* (010)-oriented K$_{3}$F$_{2}$Br surface (Immm), 13.1 Å slab: r2SCAN+SOC ionization energy 5.26 eV
* TeAsI (P21/m), sheet, 3 layers: LDA ionization energy 5.43 eV
* (11$\bar{2}$0)-oriented Al$_{3}$GaInSb$_{5}$ surface (R3m), 6.6 Å slab: HISS ionization energy 5.38 eV
* GaPbIO6 (P312), (11-20) surface, 7.8 Å film: optPBE-vdW ionization energy 7.30 eV
* (11$\bar{2}$0)-oriented SnGe$_{3}$Se$_{3}$Te surface (R3m), 4.0 Å slab: r²SCAN ionization energy 5.05 eV
* ZnGa4As4S (R3m), (11-20) surface, 7.9 Å film: r2SCAN+D3(BJ)-ATM ionization energy 5.33 eV
* (100)-oriented Sn$_{2}$HfGeO$_{8}$ surface (Cmmm), 9.9 Å slab: r²SCAN ionization energy 7.22 eV
* (11$\bar{2}$0)-oriented TlBa$_{2}$PCl$_{2}$ surface (P$\bar{6}$m2), 8.9 Å slab: WC ionization energy 2.89 eV